Calculated properties

HSE06 predicts that an As-for-O substitution in sapphire (aluminum(III) oxide) (remark: not checked against measurements) has a zero phonon line (hole capture at charge -1) of 4.62 eV, a relaxation energy (hole capture at charge -1) of 1.15 eV, a mean phonon energy (hole capture at charge -1) of 85 meV, a lower bound on the Huang Rhys factor (hole capture at charge -1) of 13.6, a classical barrier to nonradiative capture (hole capture at charge -1) of 2.60 eV and an emission peak if radiative (hole capture at charge -1) of 3.46 eV.

HSE06 predicts that Sn on Zn's site in zinc-blende ZnSe in F-43m has a zero phonon line (hole capture at charge +1) of 1.22 eV, a relaxation energy (hole capture at charge +1) of 0.50 eV, a mean phonon energy (hole capture at charge +1) of 22 meV, a lower bound on the Huang Rhys factor (hole capture at charge +1) of 22.2, a classical barrier to nonradiative capture (hole capture at charge +1) of 0.27 eV and an emission peak if radiative (hole capture at charge +1) of 0.73 eV.

r2SCAN with HSE06 band edges gives a F-for-As substitution in CuAu-ordered Ga0.5Al0.5As in P-4m2 (an ordered alloy) a zero phonon line (electron capture at charge +2) of 1.06 eV, a relaxation energy (electron capture at charge +2) of 0.35 eV, a mean phonon energy (electron capture at charge +2) of 18 meV, a lower bound on the Huang Rhys factor (electron capture at charge +2) of 19.3, a classical barrier to nonradiative capture (electron capture at charge +2) of 0.37 eV and an emission width at 300 K (electron capture at charge +2) of 0.32 eV.

HSE06 gives a Mg-for-Si substitution in 3C-carborundum a zero phonon line (electron capture at charge -1) of 0.99 eV, a relaxation energy (electron capture at charge -1) of 0.40 eV, a mean phonon energy (electron capture at charge -1) of 81 meV, a lower bound on the Huang Rhys factor (electron capture at charge -1) of 4.9, a classical barrier to nonradiative capture (electron capture at charge -1) of 0.22 eV and an emission peak if radiative (electron capture at charge -1) of 0.59 eV.

HSE06 predicts that a Ti-for-Al substitution in monoclinic YAl3N4 in Cm (an ordered alloy, on the 2a site with 4 N neighbours at a mean 1.95 Å) (remark: this method missed its lab check on levels) has a zero phonon line (hole capture at charge 0) of 2.96 eV, a relaxation energy (hole capture at charge 0) of 0.84 eV, a mean phonon energy (hole capture at charge 0) of 80 meV, a lower bound on the Huang Rhys factor (hole capture at charge 0) of 10.5, a classical barrier to nonradiative capture (hole capture at charge 0) of 1.34 eV and an emission peak if radiative (hole capture at charge 0) of 2.12 eV.

DD-RSH-CAM predicts that Ce on Ge's site in rutile GeO2 in P42/mnm (remark: not checked against measurements) has a zero phonon line (electron capture at charge +1) of 4.23 eV, a relaxation energy (electron capture at charge +1) of 1.51 eV, a mean phonon energy (electron capture at charge +1) of 65 meV, a lower bound on the Huang Rhys factor (electron capture at charge +1) of 23.2, a classical barrier to nonradiative capture (electron capture at charge +1) of 1.23 eV and an emission peak if radiative (electron capture at charge +1) of 2.72 eV.

HSE06 gives La on Mo's site in 2H-MoSe2 in P63/mmc (remark: the carriers may be the host's own; not converged with the cell's size; not checked against measurements) a zero phonon line (electron capture at charge 0) of 1.01 eV, a relaxation energy (electron capture at charge 0) of 0.02 eV, an emission peak if radiative (electron capture at charge 0) of 0.99 eV and an emission width at 300 K (electron capture at charge 0) of 0.08 eV.

DD-RSH-CAM predicts that a W-for-Nb substitution in B-diniobium pentoxide (remark: a lower state may be missing) has a zero phonon line (hole capture at charge 0) of 4.07 eV, a relaxation energy (hole capture at charge 0) of 1.01 eV, a mean phonon energy (hole capture at charge 0) of 88 meV, a lower bound on the Huang Rhys factor (hole capture at charge 0) of 11.6, a classical barrier to nonradiative capture (hole capture at charge 0) of 2.31 eV and an emission peak if radiative (hole capture at charge 0) of 3.06 eV.

HSE06 predicts that a S-for-O substitution in sinoite (disilicon dinitride oxide) has a zero phonon line (electron capture at charge +1) of 6.34 eV, a relaxation energy (electron capture at charge +1) of 1.09 eV, a mean phonon energy (electron capture at charge +1) of 68 meV, a lower bound on the Huang Rhys factor (electron capture at charge +1) of 16.0, a classical barrier to nonradiative capture (electron capture at charge +1) of 6.29 eV and an emission peak if radiative (electron capture at charge +1) of 5.25 eV.

DD-RSH-CAM gives an Er-for-Ta substitution in B-ditantalum pentoxide a zero phonon line (electron capture at charge -1) of 3.60 eV, a relaxation energy (electron capture at charge -1) of 1.75 eV, a mean phonon energy (electron capture at charge -1) of 50 meV, a lower bound on the Huang Rhys factor (electron capture at charge -1) of 34.8, a classical barrier to nonradiative capture (electron capture at charge -1) of 0.49 eV and an emission peak if radiative (electron capture at charge -1) of 1.85 eV.

r2SCAN with HSE06 band edges gives an As-for-Zr substitution in monoclinic zirconium(IV) oxide (remark: this method missed its lab check on levels) a zero phonon line (hole capture at charge 0) of 2.71 eV, a relaxation energy (hole capture at charge 0) of 1.71 eV, a mean phonon energy (hole capture at charge 0) of 40 meV, a lower bound on the Huang Rhys factor (hole capture at charge 0) of 42.7, a classical barrier to nonradiative capture (hole capture at charge 0) of 0.15 eV and an emission width at 300 K (hole capture at charge 0) of 0.76 eV.

r2SCAN with HSE06 band edges gives As on Al's site in MgAl2O4 spinel in Fd-3m a zero phonon line (hole capture at charge +1) of 3.81 eV, a relaxation energy (hole capture at charge +1) of 1.88 eV, a mean phonon energy (hole capture at charge +1) of 69 meV, a lower bound on the Huang Rhys factor (hole capture at charge +1) of 27.4, a classical barrier to nonradiative capture (hole capture at charge +1) of 0.50 eV and an emission width at 300 K (hole capture at charge +1) of 0.91 eV.

DD-RSH-CAM gives Zr on Ga's site in zinc-blende GaP in F-43m (remark: this method missed its lab check on levels) a zero phonon line (hole capture at charge 0) of 1.39 eV, a relaxation energy (hole capture at charge 0) of 0.12 eV, an emission peak if radiative (hole capture at charge 0) of 1.28 eV and an emission width at 300 K (hole capture at charge 0) of 0.18 eV.

HSE06 predicts that a Ce-for-Ga substitution in hexagonal gallium mononitride (remark: not checked against measurements) has a zero phonon line (hole capture at charge 0) of 2.01 eV, a relaxation energy (hole capture at charge 0) of 0.72 eV, a mean phonon energy (hole capture at charge 0) of 77 meV, a lower bound on the Huang Rhys factor (hole capture at charge 0) of 9.3, a classical barrier to nonradiative capture (hole capture at charge 0) of 0.58 eV and an emission peak if radiative (hole capture at charge 0) of 1.29 eV.

r2SCAN+rVV10 with HSE06 band edges gives a Mn interstitial in alpha-germanium(II) telluride in R3m (remark: a lower state may be missing; this method missed its lab check on levels) a zero phonon line (electron capture at charge +2) of 0.37 eV, a relaxation energy (electron capture at charge +2) of 0.13 eV, a mean phonon energy (electron capture at charge +2) of 12 meV, a lower bound on the Huang Rhys factor (electron capture at charge +2) of 10.7, a classical barrier to nonradiative capture (electron capture at charge +2) of 0.11 eV and an emission width at 300 K (electron capture at charge +2) of 0.20 eV.

HSE06 gives a Ni-for-Sn substitution in rutile tin(IV) oxide (remark: this method missed its lab check on levels) a zero phonon line (hole capture at charge -2) of 2.00 eV, a relaxation energy (hole capture at charge -2) of 0.68 eV, a mean phonon energy (hole capture at charge -2) of 75 meV, a lower bound on the Huang Rhys factor (hole capture at charge -2) of 9.0, a classical barrier to nonradiative capture (hole capture at charge -2) of 0.65 eV and an emission peak if radiative (hole capture at charge -2) of 1.32 eV.